## Cl substituting for Al at the Σ3 (112)[1-10] symmetric tilt grain boundary in CsCl-type RhAl, one solute atom per 0.87 nm²
RPBE results
remark: not checked against measurements
ΔE_seg for the lowest-energy segregation site, bulk RhAl substitutional reference (negative = attractive): -0.64 eV